First-principles data

aqueous [Mn(C2H4NO2)2(H2O)2], distorted octahedral, sextet, ligand bound by 2 amine N and 2 carboxyl O; ligand, in any protonation state: glycinate by B3LYP-D4/C-PCM with no outer waters -> distance from the Mn center to the coordinated carboxyl oxygen 2.174 Å, r(Mn–N_amine) 2.258 Å, manganese–water bond length 2.272 Å
indium gallium zinc oxide (space group R3m, no. 160), Ga-site Co (Co(Ga)), ordered structure, neutral defect with 2 unpaired electrons, defect concentration 1×10²⁰ cm⁻³, T = 300 K, RTA by HSE06 (partly with r2SCAN force constants) + T-matrix and Boltzmann transport (remark: the same calculation in r2SCAN missed its lab check; leaves out scattering by the defect's spin or reorientation; the real, disordered material conducts heat much less well) -> Λph at 50% cumulative κph 150 nm
a shorted capacitor of wurtzite Al0.67Sc0.33N (0001) between Ti-ended TiN(111) electrodes, 8 cation planes thick, ordered alloy with zigzag chains of the rarer cation, rock-salt TiN strained to fit the film, abrupt single-domain model, with Sc in place of all the outermost cations at its top interface, polarized toward the top interface, at the interface that the polarization points away from by r2SCAN+rVV10 (remark: not checked against measurements; the electrode is strained by up to 5.6%) -> areal number density of film N to electrode Ti contacts 25.3 per nm², minimum distance between N in the film and Ti in the electrode 2.23 Å, mean contact distance between the film's nitrogen and the electrode's titanium atoms 2.30 Å, areal number density of film Al to electrode Ti contacts 14.5 per nm², minimum distance between Al in the film and Ti in the electrode 2.63 Å, mean contact distance between the film's aluminum and the electrode's titanium atoms 2.87 Å
SiO2/Si(110) interface, Si atom (bonded to 4 Si at 2.34 to 2.35 Å; 2.6 Å from the defect's centre; 8.7 Å into the Si from the interface) at interstitial H (charge -1; 8.4 Å into the Si from the interface) in a stack by PBEsol ΔSCF on HSE06 geometries (remark: atoms' shifts narrowly missed their lab check; one small model of the interface; the frozen core made Si's shifts 12% too large in test molecules) -> Si 2p CLS vs. the same atom with the defect absent -0.46 eV, contribution of initial-state effects to the silicon 2p XPS shift compared with the same atom without the defect -0.43 eV, final-state relaxation contribution to the Si 2p BE shift vs. the same atom with no defect -0.03 eV